First-principles data

SnAg7Au3 (P3m1), neutral point defect V_Ag (next to 8 Ag, 2 Au and 1 Sn), 33-atom cell by PBEsol => D(E) averaged from about 0.4 eV below to about 0.4 eV above E_F 0.296 states/eV per atom
VTaB3 (Cmcm), (001) facet, 6.1 Å film by HSE06 => D(E) averaged from about 0.2 eV below to about 0.2 eV above E_F 0.200 states/eV per atom
GaIn4Sc5 (P4/mmm) by r2SCAN+SOC (remark: doubtful: it includes the strain energy of another functional's geometry) => formation energy per atom -0.6 eV per atom
Al2CuAg2 (R3m), (11-20) facet, 8.6 Å film by r2SCAN => calculated band gap 0.0 eV
Al4Ga3As7 (Cm), neutral point defect V_As (site 6 of 7), 28-atom cell by HSEsol => calculated largest energy gap near the Fermi level 0.597 eV, calculated gap between the highest occupied and lowest unoccupied levels 0.000 eV
W3TaS3Se5 (P1), point defect Re_W (next to 1 S and 5 Se), 1 in 6 by PET-OMat-S (machine-learned potential) (remark: doubtful: it includes the strain energy of another functional's geometry) => energy of substitution 1.1 eV
majindeite (Mo3Mg2O8), point defect Ge_O (next to 2 Mg and 2 Mo), 1 in 16 by WC (remark: doubtful: it includes the strain energy of another functional's geometry) => energy of substitution 6.0 eV
CuBaAs (P-6m2) by MS-B86bl => cell volume per atom 25 Å³ per atom
Cd6HgMgS4Se4 (Pm) by PET-MAD-S 1.6 (machine-learned potential) => B_0 53 GPa
Li2BaAs2 (I4/mmm), (100) surface, 9.0 Å film by PBEsol => surface energy σ 0.8 J m-2
FeCo2Pt (P4/mmm), neutral Fe vacancy, 32-atom cell by BEEF-vdW => D(E) averaged from about 0.4 eV below to about 0.4 eV above E_F 1.068 states/eV per atom, spin polarization near E_F -62.35 %, total magnetization of the cell 50.23 μB, largest local magnetic moment (spin contribution) 2.882 μB
AuVZr2N (P4/mmm), point defect Cr_V, 12.5% Cr by r2SCAN (remark: doubtful) => unit-cell edge length a 4.461 Å, unit-cell parameter c 4.021 Å, change in average atomic volume 1.125 %
ZrHf3N4 (C2/c) by optB88-vdW => D(E) averaged from about 0.4 eV below to about 0.4 eV above E_F 0.299 states/eV per atom
GaPdNb (I4mm), (110) facet, 10.2 Å film by HSE06 => D(E) averaged from about 0.2 eV below to about 0.2 eV above E_F 0.468 states/eV per atom
MoV11 (Immm), neutral point defect v_V (site 1 of 5), 24-atom cell by r2SCAN => D(E) averaged from about 0.4 eV below to about 0.4 eV above E_F 1.412 states/eV per atom
Hg5Se2Te3 (I-4m2) by TM (remark: doubtful: it includes the strain energy of another functional's geometry) => formation energy per atom -0.1 eV per atom